Crystal; Space group; System; Functional; Remark; Result
Be2CdZn5S4Te4; Cm; -; PBE0; doubtful: it includes the strain energy of another functional's geometry; energy of mixing from Cd3BeS2Te2 and Zn3BeS2Te2 in the Pm structure -0.330 meV/atom
In2Ba4Te3Se5; P1; -; PET-OMAD-S (machine-learned potential); -; bulk modulus 29 GPa
Sn4TiS5Se5; P3m1; -; r2SCAN+D3(BJ); -; "lattice constant a 3.696 Å; lattice constant c 30.25 Å"
(110)-oriented Cu2YMg surface; Fm-3m; slab thickness = 9.3 Å; r²SCAN; -; surface energy 1.1 J/m2
AuCu2Zn; F222; -; HSE; -; calculated band gap 0.0 eV
TiTe; P4/nmm; point defect Ti(Te)^0, 32 atoms per supercell; r2SCAN+D3(BJ); -; density of states within about 0.4 eV of the Fermi level 0.699 states/eV per atom
Zn4PdCa2Si3; P-4m2; point defect In(Zn) (site 1 of 3), 1 out of 12; r²SCAN; -; "lattice constant a 4.117 Å; lattice constant c 10.71 Å; mean distance from the doped site to its 4 nearest neighbours 2.640 Å; change in volume per atom 2.376 %"
(101)-oriented AlRu5Ti4 surface; P4/mmm; slab thickness = 11.9 Å; r²SCAN; -; work function 3.5 eV